r2SCAN run on Sc3SiSe2 (C2/c) finished: equilibrium crystal shape (ECS) elongation = 1.02, equilibrium morphology flatness = 1, ⟨γ⟩_Wulff = 0.67 J/m2, formation energy of a 5-nanometer particle = -1.417 eV/atom, equilibrium crystal shape (ECS) sphericity Ψ = 0.81
r2SCAN run on Ag3F8 (P21/c) finished: equilibrium crystal shape (ECS) elongation = 1.04, equilibrium morphology flatness = 1.96, relative area of the most exposed facet family in the Wulff construction = 46 %, ⟨γ⟩_Wulff = 0.29 J/m2, formation energy of a 5-nanometer particle = -1.189 eV/atom
r2SCAN run on monoclinic Cr3Te4 finished: equilibrium crystal shape (ECS) elongation = 1.4, equilibrium morphology flatness = 1.63, relative area of the most exposed facet family in the Wulff construction = 39 %, ⟨γ⟩_Wulff = 0.33 J/m2, formation energy of a 5-nanometer particle = -0.383 eV/atom, equilibrium crystal shape (ECS) sphericity Ψ = 0.79
r2SCAN run on TiB (Pnma) finished: equilibrium crystal shape (ECS) elongation = 1.06, equilibrium morphology flatness = 1.01, relative area of the most exposed facet family in the Wulff construction = 24 %, ⟨γ⟩_Wulff = 3.059 J/m2, formation energy of a 5-nanometer particle = -0.637 eV/atom, equilibrium crystal shape (ECS) sphericity Ψ = 0.95
r2SCAN run on ruthenium dinitride (Pnnm) finished: equilibrium crystal shape (ECS) elongation = 1.18, equilibrium morphology flatness = 1.02, relative area of the most exposed facet family in the Wulff construction = 48 %, ⟨γ⟩_Wulff = 1.32 J/m2, formation energy of a 5-nanometer particle = 0.359 eV/atom, equilibrium crystal shape (ECS) sphericity Ψ = 0.89
r2SCAN run on LaIrGeO (P4/nmm) finished: equilibrium crystal shape (ECS) elongation = 1, equilibrium morphology flatness = 1.25, relative area of the most exposed facet family in the Wulff construction = 46 %, ⟨γ⟩_Wulff = 1.21 J/m2, formation energy of a 5-nanometer particle = -1.822 eV/atom, equilibrium crystal shape (ECS) sphericity Ψ = 0.93
r2SCAN run on Rb2CuF5 (P4/mmm) finished: equilibrium crystal shape (ECS) elongation = 1, equilibrium morphology flatness = 1.12, relative area of the most exposed facet family in the Wulff construction = 42 %, ⟨γ⟩_Wulff = 0.282 J/m2, formation energy of a 5-nanometer particle = -2.403 eV/atom, equilibrium crystal shape (ECS) sphericity Ψ = 0.92
r2SCAN+rVV10 run on Sc5O2 (C2/c) finished: equilibrium crystal shape (ECS) elongation = 1.17, equilibrium morphology flatness = 1.003, relative area of the most exposed facet family in the Wulff construction = 27 %, ⟨γ⟩_Wulff = 1.40 J/m2, formation energy of a 5-nanometer particle = -1.644 eV/atom, equilibrium crystal shape (ECS) sphericity Ψ = 0.94
r2SCAN run on Ti3ZnN (Cmcm) finished: equilibrium crystal shape (ECS) elongation = 1.04, equilibrium morphology flatness = 1.17, relative area of the most exposed facet family in the Wulff construction = 30 %, ⟨γ⟩_Wulff = 2.166 J/m2, formation energy of a 5-nanometer particle = -0.772 eV/atom, equilibrium crystal shape (ECS) sphericity Ψ = 0.94
r2SCAN run on sodium carbonate (C2/m) finished: equilibrium crystal shape (ECS) elongation = 1.17, equilibrium morphology flatness = 1.27, relative area of the most exposed facet family in the Wulff construction = 25 %, ⟨γ⟩_Wulff = 0.477 J/m2, formation energy of a 5-nanometer particle = -1.832 eV/atom, equilibrium crystal shape (ECS) sphericity Ψ = 0.93
r2SCAN+rVV10 run on Cu6MnWSe8 (P-4m2) finished: equilibrium crystal shape (ECS) elongation = 1.1, equilibrium morphology flatness = 1, relative area of the most exposed facet family in the Wulff construction = 41 %, ⟨γ⟩_Wulff = 0.56 J/m2, formation energy of a 5-nanometer particle = -0.249 eV/atom, equilibrium crystal shape (ECS) sphericity Ψ = 0.927
r2SCAN run on CuAuF5 (P-1) (remark: with most of the surface rearranged) finished: equilibrium crystal shape (ECS) elongation = 1.46, equilibrium morphology flatness = 1.91, relative area of the most exposed facet family in the Wulff construction = 37 %, ⟨γ⟩_Wulff = 0.283 J/m2, formation energy of a 5-nanometer particle = -1.434 eV/atom, equilibrium crystal shape (ECS) sphericity Ψ = 0.79